Simulation summary

| compound | symmetry | system | method | remark | result |
|---|---|---|---|---|---|
| Y2CoCrO6 | R-3 | - | WC | doubtful: it includes the strain energy of another functional's geometry | enthalpy of formation -2.71 eV per atom |
| LiNbO3-type ZnSnO3 | - | biaxial ε∥ = +0.75%, (11-20) plane | PBEsol | - | CBM effective mass 0.18 m0 |
| Ti2Ge | No. 140 | - | PBEsol | - | mean atomic volume 15.8 A^3/atom |
| Hf4ZrSnN8 | Amm2 | +2.4% uniaxial strain along [010] | r2SCAN | - | maximum first-shell Sn–neighbour separation r_max 2.412 Å; average transverse strain -0.372 % |
| ZnNiO2 | No. 47 | - | PBEsol | doubtful | harmonic mean of the directional hole effective masses 1.479 m0 |
| Mo2CrPtN | No. 123 | - | HSE06 | doubtful: it includes the strain energy of another functional's geometry | enthalpy of formation -0.26 eV per atom |
| cinnabar (HgS) | - | at 1.5 GPa | optPBE-vdW | - | harmonic mean of the directional hole effective masses 1.225 m0 |
| Pb2Zn5S7 | No. 160 | - | PET-OMAD-S (machine-learned potential) | - | mean atomic volume 22.4 A^3/atom |